Formula & Space group & Case & Functional & Result \\
\hline
C1 N1 Sc4 Se2 & P2/m & - & HSE06 & DOS within ~0.4 eV of EF 0.237 states/eV per atom \\
Ir1 Sc1 Ti1 & P-62m & - & r2SCAN & a-axis length 6.552 Å; length of lattice vector c 4.378 Å; D_calc 8.725 g/cc; mean nearest-neighbor separation 2.615 Å; closest atom–atom distance 2.494 Å \\
inverse perovskite Sc3InN & - & W(In), 1 out of 8 & r2SCAN & DOS within ~0.4 eV of EF 0.443 states/eV per atom \\
ScBr3 & - & Se substituting for Br in a sheet, 16.7% Se & r2SCAN & EA 6.04 eV \\